Computed values

| formula | symmetry | system | theory | result |
|---|---|---|---|---|
| AlSeBr7 | Pc | - | the Bethe-Salpeter equation (on r2SCAN's bands) | S_1 exciton binding energy (BSE) 1.005 eV; first bright exciton energy above S_1 76 meV; energy spacing from the lowest singlet exciton (S_1) to the first nondark one 0.000 meV; total oscillator strength density of the lowest-lying bright exciton 0.19 per nm³; oscillator strength of the first bright exciton along its strongest polarization direction 0.6 per nm³; E(S_1) − E(T_1) 409.6 meV |
| monoclinic La₄Si₂PO₈Cl | P2₁/m | gap: HSE06 | the Bethe-Salpeter equation (on r2SCAN's bands) | S_1 exciton binding energy (BSE) 0.674 eV; energy spacing from the lowest singlet exciton (S_1) to the first nondark one 0.000 meV; E(S_1) − E(T_1) 102.9 meV |